Simulation summary

Within r²SCAN+U, TlCrMoF6 (C2/c, no. 15) is found to have a field gradient Vzz (Mo) of 3.91 ×10²¹ V/m², a field gradient's asymmetry (Mo) of 0.37, a quadrupole coupling size (Mo) of 2.08 MHz and a highest NQR line (Mo) of 0.608 MHz. Within r2SCAN, Sr(OH)I (C2/m, no. 12) is found to have a field gradient Vzz (I) of 4.65 ×10²¹ V/m², a field gradient's asymmetry (I) of 0.82, a quadrupole coupling size (I) of 77.4 MHz and a highest NQR line (I) of 21.1 MHz.